Computed values

According to PBEsol, the (010) surface of Zr4Zn2S [C2/m] (9.4 Å film) has a work function of 3.51 eV.
At the r2SCAN level, the (110) surface of NbNi [P4/mmm] (5.7 Å film) shows a work function of 4.07 eV.
At the HSE06 level, the (100) surface of HgGeSe [P21/m] (11.8 Å film) (remark: doubtful) shows a work function of 4.10 eV.
According to HSE06, the (101) surface of Mo4VGe3 [I4/mcm, #140] (8.7 Å thick film) has a work function of 4.32 eV.
According to r2SCAN+SOC, the (010) surface of AgPdSr2 [P2_1/m, #11] (9.2 Å thick film) has a work function of 2.64 eV.
According to HSE06, the (110) surface of RhAu8 [I4/mmm] (12.1 Å film) has a work function of 5.06 eV.
At the BEEF-vdW level, a slab model of the (001) surface of In2PdSc (thickness ≈ 11 Å, indices referred to the ordered cell, Al substituted for the outermost In) shows a work function of 4.28 eV.
According to r2SCAN, the (11-20) surface of PdPtCo3 [R3m, #160] (7.9 Å thick film) has a work function of 4.62 eV.